First-principles data

O-deficient site (V_O) with added S close to the a-Al₂O₃/a-In₃GaZn₂O₈ interface, 0.4 angstroms inside the Al₂O₃ (amorphous) from interface 1 | HSE06 (remark: one site in one model; a lower structure may be missing; not checked against measurements) | S binding energy at fixed charge state q = +2 (free-atom reference, positive = bound): 0.83 eV | energy released on binding a free S atom, with the Fermi level at the conduction-band minimum of amorphous In₃GaZn₂O₈: 1.88 eV
oxygen-vacancy–sulfur complex near the amorphous SiO₂/amorphous InGaZnO₄ interface (model no. 2), 1.3 angstroms inside the InGaZnO₄ (amorphous) from interface 2 | r2SCAN (remark: one site in one model; not checked against measurements) | S binding energy at fixed charge state q = 0 (free-atom reference, positive = bound): 4.26 eV